At the r2SCAN+rVV10 level, SiMe2(NMe2)2 adsorbed on fluorinated bixbyite Y2O3(111), with 3.1 bridging F per nm² (coverage 0.52 per nm², intact) shows a shortest adsorbate–surface N–Y distance of 2.76 Å, a largest Si-N bond length change, adsorbed minus free molecule of 0.064 Å and a largest C-N bond length change, adsorbed minus free molecule of 0.034 Å.